The (100) surface of BaSrW2O8 in I-4m2 (3.9 Å film) was studied in r²SCAN+rVV10, where its ionization potential equals 7.38 eV.
Zr3RhGa5 in P31m, #157 was studied in r²SCAN+SOC, where its density of states within about 0.4 eV of the Fermi level equals 0.386 states/eV per atom.